Calculated properties

With a study of an altermagnet's splitting in HSE06 (with r²SCAN+rVV10's k-mesh correction), we obtain for KMn2NS in I4mm, #107 an average altermagnetic spin splitting (HSE06) of 0.580 eV. Calculations on MgCu2Al in Fm-3m, #225 with DFT (PBE) yield a magnetic moment of 0.0 μB/atom. Calculations on TlRaO2Br in P4mm, #99 with r²SCAN+rVV10 yield an average volume per atom of 25 Å³ per atom. Calculations on LuHfIr2Ge in Imm2, #44 with DFT (PBE) yield an average volume per atom of 19 Å³ per atom. With r2SCAN meta-GGA, we obtain for WReCo3Ni3 in P-6m2, #187 a shear modulus μ of 100 GPa and a modulus of elasticity in tension of 266 GPa. Calculations on Mn2O(BO3) in P2_1/c, #14 with r²SCAN+U yield a magnetic moment of 0.0 μB/atom. With HSE06 hybrid DFT, we obtain for La2Co2O5 in Ima2, #46 a magnetic moment of 0.0 μB/atom. Calculations on LiCoNbO4 in P4122 with r²SCAN+U yield a largest atomic magnetic moment of 2.51 μB, a μ_0M_s of 0.00 T and a ferromagnetic stabilization energy relative to the lowest competing magnetic order of -6 meV per magnetic atom.